Computed values

Calculations on Hg2CeSr [P4/mmm, tetragonal] with DFT (LDA) (remark: doubtful: it includes the strain energy of another functional's geometry) yield a ΔE_mix vs. Pm-3m CeHg and Pm-3m SrHg of 9.725 meV atom⁻¹.